Computed values

Y<sub>2</sub>PdGa<sub>7</sub> (space group P4mm), neutral Ga self-interstitial, supercell size: 30 atoms by v2-sregTM => density of electronic states g(E) within roughly 0.4 eV on either side of the Fermi level 0.353 states/eV per atom
La<sub>6</sub>Rh<sub>2</sub>CoPt (space group R3) by LDA => density of electronic states g(E) within roughly 0.4 eV on either side of the Fermi level 0.740 states/eV per atom